First-principles data

compound; space group; system; theory; result; experiment
copper scandium sulfide (CuScS₂); P3m1, No. 156; -; vdW-DF3-opt2; "density 3.99 g/cm³; energy above competing phases -30 meV/atom"; -
beryllium iron fluoride (BeFeF₅); C2/c, No. 15; -; r²SCAN+U; density 3.17 g/cm³; -
BeSO₄; Cc, No. 9; -; DFT-PBE; "density 2.31 g/cm³; cohesive energy 5.02 eV/atom"; BeSO4 (tetragonal, I-4): density 2.5 g/cm³ (298 K)
NaLa2RuO6; P21/c; -; r²SCAN+rVV10; "density 6.29 g/cm³; energy above competing phases -41 meV/atom; cohesive energy 6.03 eV/atom"; -
intermetallic Ru₂CuBe₃; P3̄m1, No. 164; -; DFT-r2SCAN; "density 7.94 g/cm³; cohesive energy 4.89 eV/atom; states at Fermi level 0.38 per eV per atom"; -
sodium bismuth aluminum fluoride (Na₂Bi₂Al₃F₁₇); P1̄, No. 2; spin-restricted; r²SCAN+rVV10; "density 4.92 g/cm³; cohesive energy 4.72 eV/atom"; -
MgHf3OsRh3; P4/nmm; -; DFT-PBE; "density 13.01 g/cm³; cohesive energy 6.58 eV/atom; states at Fermi level 0.59 per eV per atom"; -
copper chromium vanadium sulfide (CuCr₄VS₈); P3m1, No. 156; -; DFT-r2SCAN; "density 3.99 g/cm³; cohesive energy 4.27 eV/atom"; -
spinel LiV₂O₄; -; -; DFT-r2SCAN; "density 4.15 g/cm³; energy above competing phases 8 meV/atom; cohesive energy 5.80 eV/atom; states at Fermi level 0.15 per eV per atom"; -
Li5Mn3F12; P-1; -; r²SCAN+U; "density 3.42 g/cm³; energy above competing phases 28 meV/atom"; -
NH4VCl3; C2221; -; r²SCAN+rVV10; "density 2.46 g/cm³; energy above competing phases 15 meV/atom; cohesive energy 3.61 eV/atom"; -
strontium calcium rhodium germanide (SrCaRh₄Ge₄); P4/mmm, No. 123; spin-restricted; DFT-r2SCAN; "density 7.46 g/cm³; cohesive energy 4.97 eV/atom; states at Fermi level 0.29 per eV per atom"; -